Simulation summary

r²SCAN+rVV10 gives one H2 molecule on free-standing graphene with a six-atom hole (one ring) whose 6 rim atoms are replaced by N (at the transition state for passing through) (remark: the molecule can also react with the sheet) a center-of-mass distance from the midplane of the sheet of 0.02 angstrom, an in-plane separation between the molecular center of mass (COM) and the center of the defect of 0.00 angstrom, an acute angle between the molecule's axis and the sheet's normal of 89 degrees, a molecular Bader charge of -0.01 e, a minimum molecule–sheet distance d(H_mol–N_sheet) of 2.53 angstrom and a H-H bond length in the molecule of 0.740 Å.